First-principles data

Compound & Space group & Case & Method & Remark & Highest Γ-point phonon frequency [cm-1] \\
\hline
cubic TiAg2Al & Fm-3m, no. 225 & - & SOGGA & without LO-TO splitting & 240 \\
triclinic C20H20F6O4PS12 & P-1, no. 2 & at 0.5 gigapascals & rVV10 & without LO-TO splitting & 3091 \\
Pt2CuZn & Cmmm & - & PET-OMAD-S (machine-learned potential) & without LO-TO splitting & 226 \\
Cd4Bi3SbO14 & C2/m & - & SevenNet-l3i5 (machine-learned potential) & without LO-TO splitting & 738 \\
LiCa5Ag5Sn & Imm2 & - & MACE-MPA-0 (machine-learned potential) & without LO-TO splitting & 239 \\
orthorhombic Sc3InGa2N6 & Amm2, no. 38 & - & PET-MAD-S 1.6 (machine-learned potential) & without LO-TO splitting & 640 \\
tetragonal HfTiNbSn & P4mm, no. 99 & - & PBEsol & without LO-TO splitting & 248 \\
tetragonal TiW4 & I4/m, no. 87 & - & PET-OMat-S (machine-learned potential) & without LO-TO splitting & 278 \\
rhombohedral BaSrIn2 & R3m, no. 160 & - & MACE-MPA-0 (machine-learned potential) & without LO-TO splitting & 130 \\
InBr & Cmcm & - & LDA & without LO-TO splitting & 108 \\
tetragonal TiCoNi2Ge2 & P4mm, no. 99 & - & HSE06 & without LO-TO splitting & 302 \\
monoclinic MgGeAl2In2O8 & Cm, no. 8 & - & MACE-MPA-0 (machine-learned potential) & without LO-TO splitting & 694 \\